Calculated properties

compound & space group & system & functional & result \\
\hline
Ti$_2$ZrC$_3$(100) surface & I4/mmm & film 9.4 angstroms in thickness & hybrid DFT (HSE06) & electronic DOS in a window of about ±0.2 eV centered on the Fermi energy 0.211 states/eV per atom \\
Rh$_2$MoTi$_3$(10$\bar{1}$0) surface & P$\bar{3}$m1 & film 7.5 angstroms in thickness & DFT (r2SCAN) & electronic DOS in a window of about ±0.2 eV centered on the Fermi energy 0.648 states/eV per atom \\
Mo$_4$W$_3$Ta$_4$(110) surface & C2/m & film 13.3 angstroms in thickness & hybrid DFT (HSE06) & electronic DOS in a window of about ±0.2 eV centered on the Fermi energy 0.551 states/eV per atom \\
Cr$_2$Zr$_2$HfN$_5$ & C2/m & - & DFT-PBEsol & electronic DOS in a window of about ±0.2 eV centered on the Fermi energy 0.393 states/eV per atom; spin polarisation in the vicinity of the Fermi level 3.24 %; polycrystalline shear modulus in the Voigt-Reuss-Hill approximation 140.3 GPa; Young's modulus (Voigt–Reuss–Hill average) 353.2 GPa; highest spin magnetic moment among all atomic sites 2.219 μ_B; ν$_{VRH}$ 0.259 \\
Al$_4$CoIr$_5$(110) surface & P4/mmm & film 8.4 angstroms in thickness & hybrid DFT (HSE06) & electronic DOS in a window of about ±0.2 eV centered on the Fermi energy 0.299 states/eV per atom; spin polarisation in the vicinity of the Fermi level 16.84 %; highest spin magnetic moment among all atomic sites 2.532 μ_B \\
Sc$_6$As$_2$S(010) surface & C2/m & film 5.6 angstroms in thickness & DFT (r2SCAN) & electronic DOS in a window of about ±0.2 eV centered on the Fermi energy 1.022 states/eV per atom \\
Al$_6$MoNb & C2/m & - & DFT (LDA) & electronic DOS in a window of about ±0.2 eV centered on the Fermi energy 0.378 states/eV per atom; spin polarisation in the vicinity of the Fermi level 8.94 %; highest spin magnetic moment among all atomic sites 0.206 μ_B \\
Zn$_2$TiMg(110) surface & Fm$\bar{3}$m & film 4.5 angstroms in thickness & mBEEF & electronic DOS in a window of about ±0.2 eV centered on the Fermi energy 0.986 states/eV per atom \\